| Compound | Space group | Case | Method | Remark | Result |
|---|---|---|---|---|---|
| Ta$_{2}$S$_{5}$ | C2/m | - | DFT (PBEsol) | - | density of electronic states g(E) within roughly 0.2 eV on either side of the Fermi level 0.046 states/eV per atom; isotropic shear modulus μ (Hill approximation) 15.05 GPa; E$_{Hill}$ 39.39 GPa; Poisson's ratio (Hill) 0.308; polycrystalline longitudinal sound velocity 3.577 km/s; transverse sound velocity v$_{t}$ of the polycrystalline aggregate 1.883 km/s |
| Sn$_{3}$Si$_{7}$ | I$\bar{4}$m2 | using the Ge$_{3}$Si$_{7}$ cell parameters | DFT (PBEsol) | - | density of electronic states g(E) within roughly 0.2 eV on either side of the Fermi level 0.161 states/eV per atom |
| Ca6Al2N | C2/m | - | HSE12s | - | density of electronic states g(E) within roughly 0.2 eV on either side of the Fermi level 0.907 states/eV per atom |
| Mo$_{2}$Si$_{2}$C | P6$_{3}$/mmc | - | DFT (PBEsol) | - | density of electronic states g(E) within roughly 0.2 eV on either side of the Fermi level 0.464 states/eV per atom; isotropic shear modulus μ (Hill approximation) 72.77 GPa; E$_{Hill}$ 194.4 GPa; second-order elastic constant C$_{11}$ 243.0 GPa; second-order elastic constant C$_{12}$ 133.9 GPa; second-order elastic constant C$_{13}$ 160.0 GPa |
| Ag$_{2}$Cu$_{2}$MgSr | P$\bar{3}$m1 | using the SrMgCu$_{2}$Zn$_{2}$ cell parameters | HSE12s | - | density of electronic states g(E) within roughly 0.2 eV on either side of the Fermi level 0.310 states/eV per atom |
| NbTiY$_{2}$Si$_{2}$ | P$\bar{4}$m2 | - | optB88-vdW | - | density of electronic states g(E) within roughly 0.2 eV on either side of the Fermi level 0.929 states/eV per atom; largest on-site spin moment 0.000 μB |
| Mo4SnGeC2 | P-6m2 | - | DFT-LDA | - | density of electronic states g(E) within roughly 0.2 eV on either side of the Fermi level 0.573 states/eV per atom |
| Ga$_{4}$CuAg | P4/mmm | - | DFT-LDA | - | density of electronic states g(E) within roughly 0.2 eV on either side of the Fermi level 0.285 states/eV per atom |
| InAg | Pmma | - | HSE06 hybrid DFT | - | density of electronic states g(E) within roughly 0.2 eV on either side of the Fermi level 0.218 states/eV per atom; average electron speed at the Fermi level 10.37 10⁵ m/s |
| Sc$_{6}$Mg$_{2}$NO | Fm$\bar{3}$m | - | AM05 | doubtful: the average over energy may be far from the value at the Fermi level itself, and can even change the other way | density of electronic states g(E) within roughly 0.2 eV on either side of the Fermi level 0.762 states/eV per atom |
| Mo$_{4}$Ta | I4/m | (001) in-plane biaxial strain of +3.6% | OFR2 | - | density of electronic states g(E) within roughly 0.2 eV on either side of the Fermi level 0.528 states/eV per atom; total energy per atom referenced to zero strain 60.11 meV atom⁻¹; direction-averaged in-plane stress σ$_{ip}$ (positive for tension) 16.16 GPa |
| NiPd$_{2}$RuGe$_{2}$ | P$\bar{4}$m2 | - | DFT (PBEsol) | - | density of electronic states g(E) within roughly 0.2 eV on either side of the Fermi level 0.781 states/eV per atom; isotropic shear modulus μ (Hill approximation) 43.68 GPa; E$_{Hill}$ 121.6 GPa; second-order elastic constant C$_{11}$ 209.9 GPa; second-order elastic constant C$_{12}$ 167.6 GPa; second-order elastic constant C$_{13}$ 162.1 GPa |
| InRh$_{4}$HfMg$_{2}$ | P4/mmm | - | SCAN+rVV10 | doubtful: the average over energy may be far from the value at the Fermi level itself, and can even change the other way | density of electronic states g(E) within roughly 0.2 eV on either side of the Fermi level 0.201 states/eV per atom |
| Co$_{3}$NbSi$_{4}$ | R3 | - | DFT (PBEsol) | - | density of electronic states g(E) within roughly 0.2 eV on either side of the Fermi level 0.828 states/eV per atom |
| SrZn2GaSi | I4mm | - | HISS | - | density of electronic states g(E) within roughly 0.2 eV on either side of the Fermi level 0.192 states/eV per atom |
| TiAlN2 | I41/amd | - | SG4 | - | density of electronic states g(E) within roughly 0.2 eV on either side of the Fermi level 0.282 states/eV per atom |
| YLa$_{3}$O | Pm$\bar{3}$m | under 2 GPa | HSE06 hybrid DFT | - | density of electronic states g(E) within roughly 0.2 eV on either side of the Fermi level 0.702 states/eV per atom |
| CsCl-type FeSi | - | - | HISS | - | density of electronic states g(E) within roughly 0.2 eV on either side of the Fermi level 0.042 states/eV per atom |
| MnSi$_{2}$ | I4/mcm | - | OFR2 | - | density of electronic states g(E) within roughly 0.2 eV on either side of the Fermi level 0.565 states/eV per atom |
| Ag$_{4}$Au | I4/m | - | DFT-LDA | - | density of electronic states g(E) within roughly 0.2 eV on either side of the Fermi level 0.257 states/eV per atom |
| TiW | P4/nmm | - | r2SCAN meta-GGA | - | density of electronic states g(E) within roughly 0.2 eV on either side of the Fermi level 1.336 states/eV per atom; average electron speed at the Fermi level 3.317 10⁵ m/s; isotropic shear modulus μ (Hill approximation) 68.90 GPa; E$_{Hill}$ 183.7 GPa; second-order elastic constant C$_{11}$ 335.5 GPa; second-order elastic constant C$_{12}$ 116.1 GPa |
| BiAu$_{3}$Se$_{4}$ | C2/m | using the Ag$_{3}$BiSe$_{4}$ cell parameters | r2SCAN meta-GGA | - | density of electronic states g(E) within roughly 0.2 eV on either side of the Fermi level 0.269 states/eV per atom |
| Sn2GeSi | C2 | +2.4% uniaxial strain along [100], other dimensions held | LAK | - | density of electronic states g(E) within roughly 0.2 eV on either side of the Fermi level 0.009 states/eV per atom; total energy per atom referenced to zero strain 5.537 meV atom⁻¹; uniaxial stress σ (positive in tension) 2.465 GPa |
| AuZr | P4/nmm | - | r2SCAN meta-GGA | - | density of electronic states g(E) within roughly 0.2 eV on either side of the Fermi level 0.512 states/eV per atom; average electron speed at the Fermi level 5.135 10⁵ m/s |
| Ag$_{2}$ZnPt | P4mm | using the PtAuAg$_{2}$ cell parameters | MS0 | - | density of electronic states g(E) within roughly 0.2 eV on either side of the Fermi level 0.284 states/eV per atom; average electron speed at the Fermi level 10.54 10⁵ m/s |
| Mo$_{5}$W$_{2}$Ta | I4/mmm | - | DFT-LDA | - | density of electronic states g(E) within roughly 0.2 eV on either side of the Fermi level 0.500 states/eV per atom |
| CrSi | P2$_{1}$3 | - | MS1 | - | density of electronic states g(E) within roughly 0.2 eV on either side of the Fermi level 0.883 states/eV per atom |
| Zr$_{2}$Si | I4/mcm | (001) in-plane biaxial strain of -0.8% | r2SCAN meta-GGA | - | density of electronic states g(E) within roughly 0.2 eV on either side of the Fermi level 0.459 states/eV per atom; total energy per atom referenced to zero strain 2.165 meV atom⁻¹; direction-averaged in-plane stress σ$_{ip}$ (positive for tension) -2.204 GPa |
| V$_{4}$NbTi | F$\bar{4}$3m | - | r2SCAN meta-GGA | - | density of electronic states g(E) within roughly 0.2 eV on either side of the Fermi level 1.938 states/eV per atom |
| VSeTe | C2/m | - | DFT (PBEsol) | - | density of electronic states g(E) within roughly 0.2 eV on either side of the Fermi level 0.672 states/eV per atom; spin polarisation of the electronic states near the Fermi level -9.42 %; isotropic shear modulus μ (Hill approximation) 18.37 GPa; E$_{Hill}$ 45.54 GPa; largest on-site spin moment 0.771 μB; Poisson's ratio (Hill) 0.239 |
| CoCaGeSi$_{2}$ | I4mm | - | SCAN | - | density of electronic states g(E) within roughly 0.2 eV on either side of the Fermi level 0.365 states/eV per atom |
| SnAu$_{2}$MgCa | I$\bar{4}$m2 | using the SrMgAu$_{2}$Sn cell parameters | HISS | - | density of electronic states g(E) within roughly 0.2 eV on either side of the Fermi level 0.414 states/eV per atom |